Calculated properties

single Mo adatom on Cu(110) with both in-plane lattice constants reduced by 1.5% by transition-state theory on RPBE with r2SCAN+rVV10's prefactor (remark: not checked against measurements; the adatom is metastable, as it's lower once it enters or rearranges the surface; functionals disagree on its spin; the prefactor is assumed, and may be tenfold off) → exchange rate per path with a surface atom at 25 °C 1.8e+10 s⁻¹, exchange rate per path with a surface atom at 100 °C 4.5e+10 s⁻¹
lone Mo adatom on Mo(110) capped with one pseudomorphic Pd monolayer by transition-state theory on RPBE with r2SCAN+rVV10's prefactor (remark: not checked against measurements; functionals disagree on its spin; the added element's arrangement is assumed; the prefactor is assumed, and may be tenfold off) → exchange rate per path with a surface atom at 25 °C 100 s⁻¹, exchange rate per path with a surface atom at 100 °C 13000 s⁻¹, exchange rate per path with a surface atom at 250 °C 3e+06 s⁻¹, exchange rate per path with a surface atom at 400 °C 6.3e+07 s⁻¹